First-principles data

LDA run on In4GaAlAs6 (space group P3m1), +2.4% biaxial strain in the (0001) plane finished: strain normal to the (0001) plane = -1.499 %
PBEsol run on C5Nb2Ta2W (space group R-3m, rhombohedral), (0001) plane strained biaxially by +1% finished: strain normal to the (0001) plane = -0.813 %
PBEsol run on cadmium metaarsenate (CdAs2O6) (space group P-31m, trigonal), (0001) plane strained biaxially by +1.5% finished: strain normal to the (0001) plane = -1.290 %
PBEsol run on AlGaO3 (space group R3c, rhombohedral), (0001) plane strained biaxially by -1.5% finished: strain normal to the (0001) plane = 0.961 %
PBE+D3(BJ) run on NbS3SeW (space group P3m1, trigonal), (0001) plane strained biaxially by -1.2% finished: strain normal to the (0001) plane = 0.298 %
rev-vdW-DF2 run on Ge2SbScTe5 (space group P3m1, trigonal), (0001) plane strained biaxially by +0.5% finished: strain normal to the (0001) plane = -0.388 %
PBE run on Ti5Sn3 (space group P63/mcm), -2.4% biaxial strain in the (0001) plane finished: strain normal to the (0001) plane = 1.128 %
PBE run on Ta4Nb3C7 (space group R-3m), +1% biaxial strain in the (0001) plane finished: strain normal to the (0001) plane = -0.695 %
PBE+D3(BJ) run on MoS3SeW (space group P3m1, trigonal), (0001) plane strained biaxially by -1% finished: strain normal to the (0001) plane = 0.350 %
PBE+D3(BJ) run on W4S3Se5 (space group P3m1), +1.5% biaxial strain in the (0001) plane finished: strain normal to the (0001) plane = -0.525 %
PBEsol run on nickel trialuminide (NiAl3) (space group R-3m, rhombohedral), (0001) plane strained biaxially by -1.5% finished: strain normal to the (0001) plane = 1.052 %
PBEsol run on cadmium germanium phosphide (CdGeP2) (space group R3m, rhombohedral), (0001) plane strained biaxially by -3% finished: strain normal to the (0001) plane = 2.164 %
PBE run on WZ aluminum arsenide, (0001) plane strained biaxially by +3% finished: strain normal to the (0001) plane = -1.242 %
PBEsol run on Sc2YN3 (space group P-3m1), -0.5% biaxial strain in the (0001) plane finished: strain normal to the (0001) plane = 0.240 %
PBE run on AuMn2NiSb2 (space group R3m, rhombohedral), (0001) plane strained biaxially by +0.5% finished: strain normal to the (0001) plane = -0.455 %
PBEsol run on β-Ge3N4 (space group P63/m), +1.5% biaxial strain in the (0001) plane finished: strain normal to the (0001) plane = -0.639 %
PBE run on NiAs-type MoN (space group P63/mmc), +1.5% biaxial strain in the (0001) plane finished: strain normal to the (0001) plane = -0.833 %
PBEsol run on ScInGaAlO6 (space group R3), +3% biaxial strain in the (0001) plane finished: strain normal to the (0001) plane = -2.457 %
PBE run on GePd6Si2 (space group P-6, hexagonal), (0001) plane strained biaxially by -1.5% finished: strain normal to the (0001) plane = 2.362 %
PBE run on alpha-silicon nitride, (0001) plane strained biaxially by +0.75% finished: strain normal to the (0001) plane = -0.396 %
rev-vdW-DF2 run on Ge2Sc2Te5 (space group P-3m1, trigonal), (0001) plane strained biaxially by -1.6% finished: strain normal to the (0001) plane = 1.120 %
PBE run on CGe2Si2Ta (space group P3m1, trigonal), (0001) plane strained biaxially by -3% finished: strain normal to the (0001) plane = 1.736 %
PBE run on Al2LaLuO6 (space group R3, rhombohedral), (0001) plane strained biaxially by +0.5% finished: strain normal to the (0001) plane = -0.257 %
PBE+D3(BJ) run on WVS2Te2 (space group P3m1), +4.5% biaxial strain in the (0001) plane finished: strain normal to the (0001) plane = -1.607 %
PBEsol run on lithium metaarsenate (LiAsO3) (space group R-3c, rhombohedral), (0001) plane strained biaxially by +0.5% finished: strain normal to the (0001) plane = -0.138 %
PBEsol run on Sc3Al2N5 (space group R-3m), +2.4% biaxial strain in the (0001) plane finished: strain normal to the (0001) plane = -0.940 %
PBE run on CFKO3Sr (space group P-6m2, hexagonal), (0001) plane strained biaxially by -2% finished: strain normal to the (0001) plane = 0.811 %
PBEsol run on wurtzite aluminum antimonide, (0001) plane strained biaxially by -3% finished: strain normal to the (0001) plane = 1.598 %
PBE run on ordered Ga0.5Al0.5N (space group P3m1, trigonal), (0001) plane strained biaxially by +1.2% finished: strain normal to the (0001) plane = -0.476 %
PBE run on PbNb2O6 (space group R3), -0.5% biaxial strain in the (0001) plane finished: strain normal to the (0001) plane = 0.069 %
PBE run on C2SiTaTi2 (space group P6_3mc, hexagonal), (0001) plane strained biaxially by +0.75% finished: strain normal to the (0001) plane = -0.640 %
rev-vdW-DF2 run on As2Ge2Te5 (space group P-3m1, trigonal), (0001) plane strained biaxially by +1% finished: strain normal to the (0001) plane = -1.095 %